A Ga atom (bonded to 4 O; 3.63 Å from the defect) at interstitial H (charge -1; as H on metal; nearest metals Ga at 1.5 Å, Ga at 2.5 Å, Zn at 2.8 Å, Ga at 3.3 Å and Ga at 3.4 Å) in low-density non-crystalline InGaZnO4 (mass density 5.53 g/cm³) was studied in HSE06 on r2SCAN geometries (remark: such values missed their lab check; a learned potential made the glass; usually not the lowest form at this charge; includes a lasting rearrangement of the glass), where its ⁷¹Ga QCC (C_Q) equals 8.6 MHz. an unsupported r-HfO2(111) film (R3, 5 cation layers) (indexed on a 5.1 × 5.1 × 5.1 Å cell, at +1.5% biaxial strain, bare, faces named by its polarization as cut) was studied in LDA on r2SCAN+rVV10 geometries (remark: not checked against measurements; the film left that phase as it relaxed, and what it became depends on the search), where its (E_slab − N·E_bulk)/(2A), with E_bulk at the same strain as the slab equals 1.130 J/m^2, its energy with respect to strain-free monoclinic bulk (P21/c) equals 538.5 meV per cation and its E_vac(P+ face) − E_vac(P− face) equals -1.90 eV. Within r2SCAN ΔSCF on r2SCAN+rVV10 geometries, an O atom (bonded to C; one of 2 alike) of gaseous carbon dioxide (CO2) (isolated molecule) is found to have an O 1s BE (vs. E_vac, one-point calibration to experiment) of 541.44 eV, an O 1s binding energy shift relative to O bonded to 2 H in gas-phase H2O of 1.54 eV, a ΔBE_initial(O 1s) vs. O bonded to 2 H in H2O(g) of 2.16 eV and a final-state component ΔE_final of the O 1s shift from O bonded to 2 H in H2O gas of -0.62 eV. Within HSE06-D3(BJ)//r2SCAN+rVV10, the reaction Mo(CO)6 → Mo(CO)5* + CO at a full inhibitor layer of benzenethiol (bound by PhSH + OH* → C6H5S* + H2O; 2.7 per nm²) on amorphous Al2O3 surface bearing 7.2 OH groups per nm² (1.11 nm² supercell) (remark: not checked against measurements; one patch of a glass that a learned potential made; the slab has a lower form) is found to have a reaction energy from the separated reactants to the adsorbed products of 1.43 eV and a ΔE_rxn (separated reactants → separated products) of 1.10 eV. Within HSE06 ΔSCF on r2SCAN geometries, a Si-on-In substitution (SiIn) in cubic In2O3 (charge +1, on the In site with 6 O at 2.18 Å, atom: O with 1 Si at 1.86 Å and 3 In at 2.22 to 2.31 Å, 1.9 Å from the defect) (remark: such values missed their lab check) is found to have an O 1s core-level shift (CLS) referenced to the ideal bulk crystal of 0.50 eV. Within ωB97M-V/SMD//B3LYP-D4, the aqueous HF + HCl etch step that breaks the Si-Ge bond of the SiGe model cluster SiH2(GeH3)-GeH3 (direct reaction with 1 M pre-associated etchant without forming an adduct, 3 extra explicit solvent waters) (remark: this method missed its lab check; the change with temperature is unreliable; ωB97M-V's barriers for Ge and SiGe are far above those from measured etch rates) is found to have a ΔG‡ at 80 °C (maximum rise in G from the reactants or any prior minimum) of 125.5 kJ/mol and a log10(k_Eyring/s⁻¹) per bond at 80 °C with 1 mol/L pre-associated etchant of -5.7. A Cu-on-Mg substitution (CuMg) in MgO in Fm-3m (q = -1) was studied in HSE06 (partly with r2SCAN force constants) + T-matrix (remark: not checked against measurements; the defect's scattering is probably a little low; a weak resonance can come from the cell's size), where its phonon-scattering resonance frequency f_res equals 3.2 THz. the gas-phase reaction Al(CH3CH(CH2)CH3)2(MeCp) → Al(MeCp) + CH3CH(CH3)CH2CH2CH(CH3)CH3 was studied in rev-vdW-DF2//PBE0-D3(BJ) (remark: not checked against measurements), where its molar enthalpy of reaction at 298 K equals 21.0 kJ/mol.